SiO2(101) (α-cristobalite, 4.9 single silanols/nm²), band of the O-H stretch of weakly hydrogen-bonded OH bonded to Si (2 modes per cell) at the reacting site after the step Ta-O-H* + HfCl4 → Ta-O-HfCl3* + HCl (earlier: TaCl5 binds at O-H and loses Cl as HCl, then H2O replaces the grafted group's Cl with OH, releasing HCl (four times)), 1.6 nm² supercell / PBEsol (remark: the product may have lower forms) / mean length of the stretching bonds 0.982 Å